{"compound": "amorphous InGaZnO4", "system": "Ga atom (bonded to 4 O; 3.86 Å from the defect) at an O vacancy holding one H (charge -1; as H on metal; the missing O was bonded to 1 Ga and 2 Zn; nearest metals Ga at 1.8 Å, Zn at 2.1 Å, In at 2.5 Å, Zn at 3.0 Å and Zn at 3.4 Å)", "method": "LAK on r²SCAN geometries", "remark": "such values missed their lab check; a learned potential made the glass; metals trap two of the electrons, and in HSE06 such forms are almost never as stable as charge +1; includes a lasting rearrangement of the glass; the sign means little, as η is near 1", "quadrupole coupling C_Q of ⁷¹Ga [MHz]": 14.4}
{"compound": "non-crystalline In–Ga–Zn oxide with [In]:[Ga]:[Zn] = 5:1:3", "system": "O atom (bonded to 2 In and 1 Ga; 2.85 Å from the defect) at an O vacancy holding two H (charge +2; as one H on metal and a hydroxyl; the missing O was bonded to 2 In and 1 Zn; nearest metals In at 2.0 Å, In at 2.1 Å, Zn at 2.3 Å, In at 3.2 Å and Zn at 3.3 Å)", "method": "r2SCAN", "remark": "such values missed their lab check; a learned potential made the glass", "quadrupole coupling C_Q of ¹⁷O [MHz]": 4.33, "field-gradient asymmetry η": 0.75}
{"compound": "one N atom replacing one O atom in amorphous In-Zn oxide (In:Zn atomic ratio 1:5)", "system": "on a fourfold-coordinated O site with Zn (1.96, 1.98, 2.00 Å) and In (2.23 Å) neighbors in the pristine host", "method": "HSE06", "remark": "a learned potential made the glass; not checked against measurements, and a related check on crystals missed; a single hole may be bound too weakly; one site in one model", "transition level below conduction band (+1/0) [eV]": 0.93, "transition level below conduction band (0/-1) [eV]": 0.57, "transition level above valence band (+1/0) [eV]": 1.03, "transition level above valence band (0/-1) [eV]": 1.38}
{"compound": "the 180° domain wall on (100) in polar orthorhombic (Pca21) Hf0.5Zr0.5O2", "system": "with the tetragonal pattern kept and the polar layers shifted by half a cell, cations ordered in planes that alternate along a", "method": "HSE06 on r²SCAN+rVV10 geometries", "remark": "not checked against measurements", "wall energy [mJ/m²]": 352}
{"compound": "MgAl2O4 spinel", "space_group": "Fd-3m", "system": "Mo on Al's site, in the growth that favours it most, with chemical potentials relative to the elements of 0 eV for Mo and -3.48 eV for Al", "method": "r²SCAN with HSE06 band edges", "remark": "not checked against measurements", "formation energy with Fermi level at valence band top (charge +2) [eV]": -4.29, "formation energy with Fermi level at valence band top (charge +1) [eV]": -2.06, "formation energy with Fermi level at valence band top (charge 0) [eV]": 1.32, "formation energy with Fermi level at valence band top (charge -1) [eV]": 7.88, "formation energy with Fermi level at valence band top (charge -2) [eV]": 15.20, "formation energy with Fermi level in mid gap [eV]": 1.32}
{"compound": "reaction Ni(acac)2* → Ni(acac)* + acac* on Al/Ni-terminated NiAl(110) precovered with 2.4 CH3 per nm²", "system": "1.64 nm² cell, acac: acetylacetonate", "method": "rev-vdW-DF2", "remark": "this method missed its lab check on clean surfaces' barriers; only an estimate, as no saddle converged", "activation barrier from the adsorbed reactant [eV]": 0.51}
{"compound": "structural model 3 of the Si(001)/SiO2 interface", "system": "Si dangling bond (backed by three Si, a model of the Pb1 centre) near the interface, 1.1 Å deep in Si, measured from interface 1", "method": "HSE06", "remark": "one site in one model; this method failed its lab check", "effective correlation energy U (charge 0) [eV]": 0.96}
{"compound": "an isolated pair of neutral Kr and Lu atoms", "system": "lowest electronic state found, positive if the Lu end is positive", "method": "scalar-relativistic r²SCAN", "dipole moment (0.8 Å apart) [D]": -2.22, "dipole moment (0.9 Å apart) [D]": -1.49, "dipole moment (1 Å apart) [D]": -1.97, "dipole moment (1.1 Å apart) [D]": -1.69, "dipole moment (1.2 Å apart) [D]": -1.25, "dipole moment (1.3 Å apart) [D]": -0.05}